trigonal ordered Mg₀.₅Zn₀.₅O (space group P3m1, #156) (-2.4% strain along the [112̄0] axis, no transverse cell relaxation) was studied in PBE (remark: without LO-TO splitting), where its highest Γ-point phonon frequency equals 539 cm⁻¹. Within PBEsol, tetragonal ScCo₄Al₈ (space group I4/mmm, #139) (biaxial ε∥ = +1.6%, (110) plane) is found to have a unit-cell edge length a of 8.396 Å, a unit cell dimension c of 5.109 Å, a mass density of 4.581 g/cc, a mean nearest-neighbour distance of 2.511 Å, a minimum first-shell coordination distance d_min of Sc of 2.799 Å and a maximum distance from Sc to its first-shell neighbors of 3.266 Å. Measurements on Cu2S (phase not stated) find a Debye temperature of 145 K. Within revPBE, Cu2S (space group Pn-3m) is found to have a ν_VRH of 0.488, a speed of sound (longitudinal, polycrystalline) of 3.734 km s⁻¹, a polycrystalline transverse sound velocity of 0.562 km s⁻¹ and a Debye temperature (elastic) of 69.14 K. orthorhombic ordered W₀.₅Mo₀.₅N (space group Pmm2, #25) (uniaxially strained by +1.5% along [010]) was studied in r2SCAN, where its N(E) within ~0.2 eV of EF equals 0.504 states/eV per atom, its Fermi-surface average of vF equals 5.501 10⁵ m/s, its energy relative to the unstrained structure equals 4.311 meV per atom and its tension-positive uniaxial stress equals 8.902 GPa. orthorhombic Pt₃NiCu₈ (space group Pmmm, #47) was studied in LDA, where its calculated band-gap energy equals 0.00 eV. Within PET-OMat-S (machine-learned potential), rhombohedral AlB₄N₄P (space group R3m, #160) is found to have a lowest zone-centre optic mode frequency (negative when imaginary) of 153.5 cm⁻¹. Within r2SCAN, orthorhombic CsFeSnO₄ (space group Imm2, #44) is found to have a magnetization M of 0.00 μB per atom. A sheet of BiSbS3 (-1.5% uniaxial strain in its plane, at right angles to a shortest lattice vector) was studied in PBEsol (remark: doubtful), where its conduction band minimum below the vacuum level equals 5.20 eV.